Computed values

LDA run on In2Ga3AlSb6 (P3m1) finished: volume = 29.9 Å³/atom